DFT results

Ba2UCoS6 (space group No. 225) by DFT-HSE06 => density of states within about 0.4 eV of the Fermi level 0.009 states/eV per atom, largest spin moment on one atom 1.064 μB
Ru2PtAl3, (101) film, about 11 Å thick ({310} on the underlying cubic axes), with Si for the outermost Al by DFT-PBEsol => mean distance to the nearest neighbour 2.485 Å, height between the outermost atoms 10.16 Å, distance from a replaced site to the nearest atom of the rest of the film 2.356 Å
HfSeH2 (space group No. 160), V(Hf)^0, supercell size: 32 atoms, reference: pure elements by r²SCAN+D3(BJ) (remark: doubtful: it includes the strain energy of another functional's geometry) => defect formation energy 6.76 eV
La2Zr2O7 (space group Fd-3m), Sn substituting for Zr, 1 in 8 by DD-RSH-CAM => calculated widest gap near the Fermi level 6.973 eV, calculated gap between filled and empty levels 6.973 eV
Y2Sc2AlN5 (space group No. 12), (100) surface, 14.1 Å thin film by DFT (LDA) (remark: doubtful: it includes the strain energy of another functional's geometry) => surface energy 3.02 J/m²
NpRh2Ge2 (space group No. 139), (100) surface, 6.1 Å thin film by DFT (LDA) (remark: doubtful: it includes the strain energy of another functional's geometry) => surface energy 1.99 J/m²
In3Ga4As2Sb5 (space group No. 1), S(As) (next to 3 Ga and 1 In), 1-in-4 replacement by DFT-PBEsol (remark: doubtful) => substitution energy -0.13 eV
CrMoCN (space group P-3m1) by DFT-PBEsol => lowest optical phonon at the zone centre (negative if imaginary) 140.3 cm⁻¹
pyrite-type SnO2 (space group No. 205), Na(Sn), 1-in-8 replacement by DFT-r2SCAN => substitution energy 7.06 eV
Cu2HfS3 (space group No. 11) by vdW-DF3-opt1 => calculated band gap 0.52 eV
Zr3S4Se2 (space group P-3m1), neutral Zr vacancy (next to 6 S), 36-atom cell by DFT-r2SCAN (remark: doubtful: the moment doesn't fit the electron count, so bands are partly filled on this k-mesh) => calculated gap between filled and empty levels 0.000 eV
BaSrGeSe4 (space group No. 11), As(Se) (site 2 of 3), 1-in-16 replacement by DFT-PBEsol => calculated widest gap near the Fermi level 1.114 eV, calculated gap between filled and empty levels 0.000 eV
SiSSe (space group No. 14) by rev-vdW-DF2 => energy of formation -0.56 eV per atom
ordered K1.5Na1.5Sb (space group No. 8) by DFT-PBEsol => mean electron mass 0.10 electron masses
B11 TiAu by MS-B86bl => density of states within about 0.4 eV of the Fermi level 0.555 states/eV per atom
BaCuSbSe3 (space group No. 11), (010) surface, 6.2 Å thin film by DFT-HSE06 => mean distance to the nearest neighbour 2.592 Å, distance between the film's outermost nuclei 4.636 Å, shortest distance between two atoms 2.351 Å